First-principles data

Sn3NiSr in I4mm by DFT-r2SCAN → rigidity modulus 29 GPa, Young's modulus (Y) 75 GPa
Ni5Ge in Cmme by DFT-r2SCAN → largest atomic magnetic moment 0.62 μ_B, magnetic polarization J 0.00 T, abs(P(EF)) 0.00 %, FM stabilisation energy against the most favourable competing order -4 meV per magnetic atom
Hf7Ba2O16 in R-3 by DFT-HSE06 → computed minimum vertical gap between the valence and conduction bands 5.93 eV
Zn2SiSe4 in I-42m by G0W0@r²SCAN (with r²SCAN's spin-orbit coupling added) → computed lowest direct energy gap at the G0W0 level including spin–orbit interaction 3.61 eV, smallest vertical gap minus band gap by single-shot GW including spin-orbit effects 0.00 eV
InCdAgS3 in Cc by r²SCAN+rVV10 → bulk modulus K 61 GPa
Sc2Co2Ni15 in R-3m by DFT-r2SCAN → bulk modulus K 187 GPa
SrHfB2O6 in R-3 by DFT-HSE06 → computed electronic band gap 7.1 eV
InZn2AgS4 in I-42m by DFT (LDA) → magnetic moment 0.0 μB per atom
rock-salt ZrS in Fm-3m by DFT-r2SCAN → computed electronic band gap 0.0 eV [measured: band gap = 0 eV (NaCl type, a metal, no gap)]
Cd2BiSbO6 in R3 by DFT-HSE06 → computed electronic band gap 3.2 eV
ZrY2O5 in Cmc21 by DFT-r2SCAN → magnetic moment 0.0 μB per atom
Zn2SiO4-III by DFT-r2SCAN → depth of the in-gap state of the self-trapped hole 1.86 eV, STH binding energy 0.565 eV